Calculated properties

rev-vdW-DF2 gives the band of the C-H stretch of CH bonded to two C and Hf (5 modes per cell) at the reacting site after the step O-H* + O-Hf(C5H5)(NMe2)2* → (O)2Hf(C5H5)(NMe2)* + HNMe2 (earlier: HfCp(NMe2)3 binds at O-H and loses NMe2 as HNMe2) on amorphous SiO2 surface with 4.1 OH groups per nm² (slab model with a cell area of 1.5 nm²) (remark: such values missed their lab check in r2SCAN+rVV10; one small patch, and a learned potential made the glass; the product may have lower forms) a harmonic wavenumber (intensity-weighted mean) of 3141 cm-1.

rev-vdW-DF2 gives the band of the symmetric N-H stretch of NH2 bonded to Si (2 modes per cell) at the reacting site after the step N-H* + HfCl4 → N-HfCl3* + HCl on Si(100)-(2×1) with 0.5 ML NH2 and 0.5 ML H (one of each on every dimer, NH2 all on one side of the row) (slab model with a cell area of 1.2 nm²) (remark: the product may have lower forms) a harmonic wavenumber (intensity-weighted mean) of 3381 cm-1.